First-principles data

DFT (PBEsol) predicts that Fe incorporated on the Si sublattice (site 1 of 2) in B3Si [#74] (on 1 of 8 sublattice sites) has a net spin magnetic moment per cell of 2 μ_B and a largest on-site spin moment of 1.981 μ_B.
rVV10 gives a neutral Hf vacancy in Hf3S5Te [P31m] (54-atom cell) (remark: doubtful: the moment doesn't fit the electron count, so bands are partly filled on this k-mesh) a net spin magnetic moment per cell of 0.505 μ_B and a largest on-site spin moment of 0.358 μ_B.
r2SCAN meta-GGA gives a neutral Cl-site vacancy in RbLiTeCl6 [#149] (27-atom supercell) a net spin magnetic moment per cell of 1 μ_B and a largest on-site spin moment of 0.377 μ_B.
mBEEF gives C incorporated on the O sublattice in SrRu2O6 [#162] (with 5.56% carbon) a net spin magnetic moment per cell of 4 μ_B and a largest on-site spin moment of 1.917 μ_B.